DFT results

* ZrAgKTeSeS (P21/m, #11): r2SCAN+rVV10 E_form -1.22 eV per atom
* Al3Ba2Ge (Pmm2, #25): r²SCAN E_form -0.43 eV per atom
* Sn8Ni7 (P2/m, #10): r²SCAN E_form -0.18 eV per atom
* Pu2MgO8 (C2/m, #12): r²SCAN E_form -2.37 eV per atom
* Hf6IrN (P-1): r²SCAN E_form -0.74 eV per atom
* OsO3F2 (P21/c): r2SCAN+rVV10 E_form -1.36 eV per atom
* Ni2In-type FeMnGe (P63/mmc, #194): r²SCAN E_form -0.07 eV per atom
* In2TlF4 (P1, #1): r²SCAN E_form -2.13 eV per atom
* Ni7Pd3 (C2/m): r²SCAN E_form 0.04 eV per atom
* Na2NiH5 (P4/mmm): r²SCAN E_form -0.25 eV per atom
* Cd3CeCs2F12 (R-3m, #166): r²SCAN E_form -2.97 eV per atom
* PdSiSe3 (C2/m, #12): r2SCAN+rVV10 E_form -0.46 eV per atom
* Th2CeSr3P6 (C2/m, #12): r2SCAN+rVV10 E_form -1.58 eV per atom
* AlNi7Ge2 (I4/mmm, #139): r²SCAN E_form -0.24 eV per atom
* AgPd3Ca6 (P21/m, #11): r²SCAN E_form -0.46 eV per atom
* Zr4CuO2 (Cmcm): r²SCAN E_form -1.70 eV per atom